{"compound": "ScTi4Ir5", "space_group": "P4/mmm", "method": "r2SCAN", "shear modulus G [GPa]": 90.1, "Young's modulus [GPa]": 238, "ν": 0.32, "crystallographic density Dx [g/cc]": 13, "modulus of hydrostatic compression [GPa]": 222, "elastic anisotropy (universal index)": 0.21}
{"compound": "Pd9Cu2Au", "space_group": "P4/mmm", "method": "r2SCAN", "shear modulus G [GPa]": 49.7, "Young's modulus [GPa]": 136, "ν": 0.37, "crystallographic density Dx [g/cc]": 12.1, "modulus of hydrostatic compression [GPa]": 177, "elastic anisotropy (universal index)": 1.2}
{"compound": "RbUB2O6", "space_group": "R-3", "method": "r2SCAN+U", "shear modulus G [GPa]": 22.7, "Young's modulus [GPa]": 57.8, "ν": 0.28, "crystallographic density Dx [g/cc]": 4.93, "modulus of hydrostatic compression [GPa]": 32.3, "elastic anisotropy (universal index)": 4.8}
{"compound": "YMgCuZn", "space_group": "F-43m", "method": "r2SCAN", "shear modulus G [GPa]": 36.0, "Young's modulus [GPa]": 92.3, "ν": 0.28, "crystallographic density Dx [g/cc]": 5.35, "modulus of hydrostatic compression [GPa]": 71.1, "elastic anisotropy (universal index)": 0.23}
{"compound": "BaCu2Te2", "space_group": "Pnma", "method": "r2SCAN+rVV10", "shear modulus G [GPa]": 25.2, "Young's modulus [GPa]": 65.6, "ν": 0.30, "crystallographic density Dx [g/cc]": 6.81, "modulus of hydrostatic compression [GPa]": 54.8, "elastic anisotropy (universal index)": 0.20}
{"compound": "Y5AsS4", "space_group": "Immm", "method": "r2SCAN", "shear modulus G [GPa]": 52.4, "Young's modulus [GPa]": 133, "ν": 0.27, "crystallographic density Dx [g/cc]": 4.93, "modulus of hydrostatic compression [GPa]": 95.2, "elastic anisotropy (universal index)": 1.6}
{"compound": "Pt4TaY2Si3", "space_group": "P-4m2", "method": "r2SCAN", "shear modulus G [GPa]": 46.6, "Young's modulus [GPa]": 128, "ν": 0.37, "crystallographic density Dx [g/cc]": 11.3, "modulus of hydrostatic compression [GPa]": 169, "elastic anisotropy (universal index)": 0.92}
{"compound": "AgPS3", "space_group": "C2/m", "method": "r2SCAN", "shear modulus G [GPa]": 8.0, "Young's modulus [GPa]": 20.8, "ν": 0.29, "crystallographic density Dx [g/cc]": 3.51, "modulus of hydrostatic compression [GPa]": 13.7, "elastic anisotropy (universal index)": 2.6}
{"compound": "Sr4OBr6", "space_group": "P6_3mc", "method": "r2SCAN+rVV10", "shear modulus G [GPa]": 15.5, "Young's modulus [GPa]": 40.7, "ν": 0.31, "crystallographic density Dx [g/cc]": 4.46, "modulus of hydrostatic compression [GPa]": 35.7, "elastic anisotropy (universal index)": 0.03, "experiment": "density 4.38 g/cm³ (hexagonal, directly measured density)"}
{"compound": "LaMoO4", "space_group": "Cmcm", "method": "r2SCAN+U", "shear modulus G [GPa]": 40.5, "Young's modulus [GPa]": 105, "ν": 0.29, "crystallographic density Dx [g/cc]": 5.42, "modulus of hydrostatic compression [GPa]": 82.7, "elastic anisotropy (universal index)": 2.3}
{"compound": "ZnPt6Sb", "space_group": "Fm-3m", "method": "r2SCAN", "shear modulus G [GPa]": 60.0, "Young's modulus [GPa]": 165, "ν": 0.38, "crystallographic density Dx [g/cc]": 18, "modulus of hydrostatic compression [GPa]": 224, "elastic anisotropy (universal index)": 0.26}
{"compound": "InHf2P3O12", "space_group": "R-3c", "method": "r2SCAN", "shear modulus G [GPa]": 54.2, "Young's modulus [GPa]": 143, "ν": 0.32, "crystallographic density Dx [g/cc]": 4.75, "modulus of hydrostatic compression [GPa]": 130, "elastic anisotropy (universal index)": 0.78}
{"compound": "BaMn3P3O12", "space_group": "Imma", "method": "r2SCAN+U", "shear modulus G [GPa]": 45.3, "Young's modulus [GPa]": 119, "ν": 0.31, "crystallographic density Dx [g/cc]": 3.98, "modulus of hydrostatic compression [GPa]": 103, "elastic anisotropy (universal index)": 0.28}
{"compound": "Ni6Zn5Al", "space_group": "P2/m", "method": "r2SCAN", "shear modulus G [GPa]": 74.8, "Young's modulus [GPa]": 196, "ν": 0.31, "crystallographic density Dx [g/cc]": 8.43, "modulus of hydrostatic compression [GPa]": 171, "elastic anisotropy (universal index)": 2.1}
{"compound": "AlBa3N3", "space_group": "P6_3/m", "method": "r2SCAN", "shear modulus G [GPa]": 17.0, "Young's modulus [GPa]": 43.6, "ν": 0.28, "crystallographic density Dx [g/cc]": 4.92, "modulus of hydrostatic compression [GPa]": 26.6, "elastic anisotropy (universal index)": 1.5}
{"compound": "Pt2NiMgO6", "space_group": "Cmmm", "method": "r2SCAN+U", "shear modulus G [GPa]": 80.5, "Young's modulus [GPa]": 215, "ν": 0.34, "crystallographic density Dx [g/cc]": 8.93, "modulus of hydrostatic compression [GPa]": 217, "elastic anisotropy (universal index)": 1.3}